First-principles data

## gallium oxide chloride [Pmmn]
r2SCAN+rVV10 results
O NQCC (absolute value): 2.51 MHz
highest nuclear quadrupole resonance frequency of oxygen: 0.746 MHz
EFG tensor eigenvalue Vzz for Cl: -12.3 ×10²¹ V/m²
electric field gradient asymmetry η at the chlorine nucleus: 0.24
Cl NQCC (absolute value): 24.4 MHz
highest nuclear quadrupole resonance frequency of chlorine: 12.3 MHz

## RbUOBr4 [C2/m]
r2SCAN+rVV10 results
O NQCC (absolute value): 1.49 MHz
highest nuclear quadrupole resonance frequency of oxygen: 0.445 MHz

## MnRh6Pd [P4/mmm]
r2SCAN results
Pd NQCC (absolute value): 32.7 MHz
highest nuclear quadrupole resonance frequency of palladium: 9.82 MHz

## Zr3NiRhIrAl3 [P-6]
r2SCAN results
Ni NQCC (absolute value): 10.4 MHz
highest nuclear quadrupole resonance frequency of nickel: 5.21 MHz
EFG tensor eigenvalue Vzz for Rh: 17.7 ×10²¹ V/m²
electric field gradient asymmetry η at the rhodium nucleus: 0.00
EFG tensor eigenvalue Vzz for Al: 0.88 ×10²¹ V/m²
electric field gradient asymmetry η at the aluminum nucleus: 0.55

## K3InAs2 [Ibam]
r2SCAN+rVV10 results
As NQCC (absolute value): 122 MHz
highest nuclear quadrupole resonance frequency of arsenic: 60.8 MHz

## Ti4InAsN2 [P-6m2]
r2SCAN results
As NQCC (absolute value): 62.8 MHz
highest nuclear quadrupole resonance frequency of arsenic: 31.4 MHz
EFG tensor eigenvalue Vzz for N: -0.24 ×10²¹ V/m²
electric field gradient asymmetry η at the nitrogen nucleus: 0.00
N NQCC (absolute value): 0.116 MHz
highest nuclear quadrupole resonance frequency of nitrogen: 0.087 MHz

## Ca2La2Pd3 [R-3m]
r2SCAN results
La NQCC (absolute value): 38.5 MHz
highest nuclear quadrupole resonance frequency of lanthanum: 8.25 MHz

## Cs2RbK3H6 [C2/m]
r2SCAN+rVV10 results
Rb NQCC (absolute value): 10.3 MHz
highest nuclear quadrupole resonance frequency of rubidium: 5.36 MHz

## Sr2PdCu4Si3 [P-4m2]
r2SCAN results
Pd NQCC (absolute value): 93.7 MHz
highest nuclear quadrupole resonance frequency of palladium: 28.1 MHz

## Mg2ZrZn6 [P6/mmm]
r2SCAN results
Zr NQCC (absolute value): 8.66 MHz
highest nuclear quadrupole resonance frequency of zirconium: 2.60 MHz
EFG tensor eigenvalue Vzz for Zn: -6.40 ×10²¹ V/m²
electric field gradient asymmetry η at the zinc nucleus: 0.56
Zn NQCC (absolute value): 18.9 MHz
highest nuclear quadrupole resonance frequency of zinc: 5.37 MHz

## Ni5InGa2 [I4/mmm]
r2SCAN results
Ga NQCC (absolute value): 9.73 MHz
highest nuclear quadrupole resonance frequency of gallium: 4.86 MHz

## MgCrB4 [Pbam]
r2SCAN results
Cr NQCC (absolute value): 4.73 MHz
highest nuclear quadrupole resonance frequency of chromium: 2.38 MHz

## C9H6INO [P21/c]
r2SCAN+rVV10 results
N NQCC (absolute value): 1.73 MHz
highest nuclear quadrupole resonance frequency of nitrogen: 1.48 MHz
EFG tensor eigenvalue Vzz for I: 123 ×10²¹ V/m²
electric field gradient asymmetry η at the iodine nucleus: 0.18
I NQCC (absolute value): 2054 MHz
highest nuclear quadrupole resonance frequency of iodine: 612 MHz

## Ca2Co2Rh3B4 [Fmmm]
r2SCAN results
Co NQCC (absolute value): 20.9 MHz
highest nuclear quadrupole resonance frequency of cobalt: 4.31 MHz
EFG tensor eigenvalue Vzz for B: 0.71 ×10²¹ V/m²
electric field gradient asymmetry η at the boron nucleus: 0.46
B NQCC (absolute value): 0.692 MHz
highest nuclear quadrupole resonance frequency of boron: 0.358 MHz

## Ti4CoNi [P4/mmm]
r2SCAN results
Ni NQCC (absolute value): 5.00 MHz
highest nuclear quadrupole resonance frequency of nickel: 2.50 MHz

## potassium hexahydroxostannate [R-3]
r2SCAN results
H NQCC (absolute value): 0.252 MHz
highest nuclear quadrupole resonance frequency of hydrogen: 0.191 MHz

## LaRh2GaSb [P4/nmm]
r2SCAN results
Ga NQCC (absolute value): 2.51 MHz
highest nuclear quadrupole resonance frequency of gallium: 1.25 MHz
EFG tensor eigenvalue Vzz for Sb: -3.77 ×10²¹ V/m²
electric field gradient asymmetry η at the antimony nucleus: 0.00
Sb NQCC (absolute value): 49.6 MHz
highest nuclear quadrupole resonance frequency of antimony: 14.9 MHz

## Bi2Cu2ScO4Te2 [I4/mmm]
r2SCAN+rVV10 results
Cu NQCC (absolute value): 2.71 MHz
highest nuclear quadrupole resonance frequency of copper: 1.35 MHz
EFG tensor eigenvalue Vzz for Sc: 0.39 ×10²¹ V/m²
electric field gradient asymmetry η at the scandium nucleus: 0.00
Sc NQCC (absolute value): 2.07 MHz
highest nuclear quadrupole resonance frequency of scandium: 0.444 MHz

## RbCuPu2Se4 [Cmcm]
r2SCAN+rVV10 results
Cu NQCC (absolute value): 10.8 MHz
highest nuclear quadrupole resonance frequency of copper: 6.17 MHz

## ScMgB [R-3m]
r2SCAN results
Mg NQCC (absolute value): 3.44 MHz
highest nuclear quadrupole resonance frequency of magnesium: 1.03 MHz
EFG tensor eigenvalue Vzz for B: 0.19 ×10²¹ V/m²
electric field gradient asymmetry η at the boron nucleus: 0.00
B NQCC (absolute value): 0.188 MHz
highest nuclear quadrupole resonance frequency of boron: 0.094 MHz

## Zr2MnAl3 [R-3m]
r2SCAN results
Mn NQCC (absolute value): 6.11 MHz
highest nuclear quadrupole resonance frequency of manganese: 1.75 MHz
EFG tensor eigenvalue Vzz for Al: -1.76 ×10²¹ V/m²
electric field gradient asymmetry η at the aluminum nucleus: 0.32
Al NQCC (absolute value): 6.23 MHz
highest nuclear quadrupole resonance frequency of aluminum: 1.83 MHz

## C26H24Cl2N8NiO10S2 [P-1]
r2SCAN+rVV10 results
S NQCC (absolute value): 25.1 MHz
highest nuclear quadrupole resonance frequency of sulfur: 13.0 MHz
EFG tensor eigenvalue Vzz for Cl: 1.11 ×10²¹ V/m²
electric field gradient asymmetry η at the chlorine nucleus: 0.28
Cl NQCC (absolute value): 2.20 MHz
highest nuclear quadrupole resonance frequency of chlorine: 1.11 MHz

## Ti2VB4 [Immm]
r2SCAN results
V NQCC (absolute value): 4.64 MHz
highest nuclear quadrupole resonance frequency of vanadium: 0.913 MHz

## Ti4CoBi2 [I4/mcm]
r2SCAN results
Co NQCC (absolute value): 18.3 MHz
highest nuclear quadrupole resonance frequency of cobalt: 3.91 MHz
EFG tensor eigenvalue Vzz for Bi: 13.0 ×10²¹ V/m²
electric field gradient asymmetry η at the bismuth nucleus: 0.88
Bi NQCC (absolute value): 133 MHz
highest nuclear quadrupole resonance frequency of bismuth: 20.7 MHz

## In2GeI8 [C2/m]
r2SCAN+rVV10 results
Ge NQCC (absolute value): 10.2 MHz
highest nuclear quadrupole resonance frequency of germanium: 1.68 MHz

## Zr2MoGa [P4/mmm]
r2SCAN results
Mo NQCC (absolute value): 3.81 MHz
highest nuclear quadrupole resonance frequency of molybdenum: 1.14 MHz
EFG tensor eigenvalue Vzz for Ga: -3.27 ×10²¹ V/m²
electric field gradient asymmetry η at the gallium nucleus: 0.00
Ga NQCC (absolute value): 13.5 MHz
highest nuclear quadrupole resonance frequency of gallium: 6.76 MHz

## BaNiZr2N4 [Cmcm]
r2SCAN results
Ni NQCC (absolute value): 10.4 MHz
highest nuclear quadrupole resonance frequency of nickel: 5.44 MHz
EFG tensor eigenvalue Vzz for Zr: 2.81 ×10²¹ V/m²
electric field gradient asymmetry η at the zirconium nucleus: 0.39
Zr NQCC (absolute value): 12.0 MHz
highest nuclear quadrupole resonance frequency of zirconium: 3.49 MHz

## Na2Bi2PaSe6 [C2/m]
r2SCAN+rVV10 results
Bi NQCC (absolute value): 81.7 MHz
highest nuclear quadrupole resonance frequency of bismuth: 13.2 MHz

## Hf2ZrN [Cmmm]
r2SCAN results
Zr NQCC (absolute value): 18.8 MHz
highest nuclear quadrupole resonance frequency of zirconium: 5.63 MHz
EFG tensor eigenvalue Vzz for N: 2.15 ×10²¹ V/m²
electric field gradient asymmetry η at the nitrogen nucleus: 0.23
N NQCC (absolute value): 1.06 MHz
highest nuclear quadrupole resonance frequency of nitrogen: 0.858 MHz

## Mg2Cu2Si [C2/c]
r2SCAN results
Cu NQCC (absolute value): 24.2 MHz
highest nuclear quadrupole resonance frequency of copper: 12.7 MHz
EFG tensor eigenvalue Vzz for Si: -2.48 ×10²¹ V/m²
electric field gradient asymmetry η at the silicon nucleus: 0.16

## Sr2CrTaO6 [I4/m]
r2SCAN+U results
Cr NQCC (absolute value): 0.585 MHz
highest nuclear quadrupole resonance frequency of chromium: 0.293 MHz
EFG tensor eigenvalue Vzz for Ta: 0.89 ×10²¹ V/m²
electric field gradient asymmetry η at the tantalum nucleus: 0.00
Ta NQCC (absolute value): 68.4 MHz
highest nuclear quadrupole resonance frequency of tantalum: 14.7 MHz

## Sc2MgRh3 [P-3m1]
r2SCAN results
Mg NQCC (absolute value): 1.26 MHz
highest nuclear quadrupole resonance frequency of magnesium: 0.377 MHz